orthorhombic ZrO2 (Pca21, #29), biaxially strained by +2% in the (100) plane by DFT (PBEsol) (remark: doubtful) -> conduction-band effective mass 1.59 m0
rhombohedral MgGaAlO4 (R3m, #160), pressurized to 6 GPa by r2SCAN meta-GGA -> conduction-band effective mass 0.35 m0
monoclinic LuYSi2O7 (C2, #5), uniaxial strain ∥ [001]: +0.8% by TPSS -> conduction-band effective mass 0.47 m0
rhombohedral AlLuO3 (R3c, #161) by LAK -> conduction-band effective mass 0.41 m0